Computed values

formula  system  theory  remark  stable charge with the Fermi level at the VBM of amorphous InGaZnO4 [e]  stable charge with the Fermi level at the CBM of amorphous InGaZnO4 [e]
O vacancy plus added NH near the interface between amorphous SiO₂ and the amorphous InGaZnO₄ beneath it  1.3 Å into the amorphous InGaZnO4 from interface 1  TASK  one site in one model; shallow levels aren't counted; the passivant doesn't stay bonded at the defect; includes a wider rearrangement of the stack  3  0.00